First-principles data

At the r²SCAN+rVV10 level, BiIr2O7 in Pmm2 shows a calculated energy gap of 0.00 eV. According to DFT-r2SCAN, Sc3Si in Pnma (remark: the magnetic order is undecided) has a magnetic moment of 0.00 Bohr magnetons per atom. According to DFT-r2SCAN, Sc2Mg2N in P-3m1 has a formation energy per atom of -0.86 eV atom⁻¹. At the G₀W₀@HSE06 with spin-orbit coupling level, NaSrHgCdGeBi in P2_1/m (start: HSE06) shows a G₀W₀ margin of the topological class of 0.13 eV.